We ran LAK on r²SCAN geometries on an H atom (neighbours Ga at 1.61 Å (which has 3 O), Ga at 1.91 Å (4 O); nearest O at 2.31 and 2.47 Å) at an O vacancy with one H 4.1 Å away (charge 0; as H on metal; the missing O was bonded to 1 In and 2 Ga; the metals nearest to the vacant site are In at 1.7 Å, Ga at 2.3 Å, Zn at 2.3 Å, Zn at 3.8 Å and Ga at 3.8 Å) in low-density amorphous InGaZnO4 (4.75 g/cm³) (remark: a learned potential made the glass; this form is never the stable one in HSE06) and found that its l = 0 component of the spin population in the atom's PAW augmentation sphere is 0.003 electrons.